Calculated properties

At the r2SCAN+rVV10 level, C<sub>4</sub>H<sub>4</sub>O<sub>5</sub>N (space group P-1) shows a mean atoms-in-molecules (AIM) basin volume for C of 6.0 Å^3, a mean atoms-in-molecules (AIM) basin volume for H of 1.5 Å^3, a mean atoms-in-molecules (AIM) basin volume for O of 16.6 Å^3 and a mean atoms-in-molecules (AIM) basin volume for N of 14.0 Å^3.
According to DFT-r2SCAN, GaLiNa<sub>2</sub>P<sub>2</sub> (space group Ibam) has a splitting of the top two valence bands of 0.08 eV.
At the DFT-r2SCAN level, Co<sub>4</sub>Hf<sub>2</sub>P<sub>3</sub> (space group P-62m) shows a Hf 5d partial density of states at the Fermi level per eV per Hf atom of 0.22, a Co 3d partial density of states at the Fermi level per eV per Co atom of 0.57 and a P 3p partial density of states at the Fermi level per eV per P atom of 0.14.
According to r2SCAN+rVV10, CuTeSe<sub>2</sub> (space group Cm) has a V/N of 25.2 A^3/atom.